Zn3ZrTi2N6 (space group P31m) was studied in PET-OMat-S+D3(BJ) (machine-learned potential), where its formation energy equals -0.96 eV/atom.
In2Sc2Zr (space group I4/mmm) was studied in r²SCAN+SOC, where its formation energy equals -0.18 eV/atom.
orthorhombic CaS5Sn4 (space group Immm) was studied in DFT-PBEsol, where its formation energy equals -0.80 eV/atom.
Zr2GeN (space group P63/mmc) was studied in DFT-HSE06, where its formation energy equals -1.26 eV/atom.
Within HSE06+D3(BJ), trigonal BrSbTe (space group P3m1) is found to have a formation energy of -0.45 eV/atom.
monoclinic Sn3Tl7 (space group C2/m) was studied in DFT-r2SCAN, where its formation energy equals 0.07 eV/atom.
Within DFT-PBEsol, rhombohedral CsS2Y (space group R-3m) is found to have a formation energy of -1.90 eV/atom.
cubic Al2Ba (space group Fd-3m) was studied in DFT-HSE06 (remark: doubtful: it includes the strain energy of another functional's geometry), where its formation energy equals -0.24 eV/atom.
Within rVV10, orthorhombic BiInS3 (space group Cmc2_1) is found to have a formation energy of -0.54 eV/atom.
rhombohedral F3FrPb (space group R3c) was studied in rev-vdW-DF2 (remark: doubtful: it includes the strain energy of another functional's geometry), where its formation energy equals -2.59 eV/atom.
tetragonal Cu2Ni5Pd (space group I4/mmm) was studied in DFT (LDA) (remark: doubtful: it includes the strain energy of another functional's geometry), where its formation energy equals 0.06 eV/atom.
Within DFT (LDA), rhombohedral AuCs3SSe (space group R3c) (remark: doubtful: it includes the strain energy of another functional's geometry) is found to have a formation energy of -0.99 eV/atom.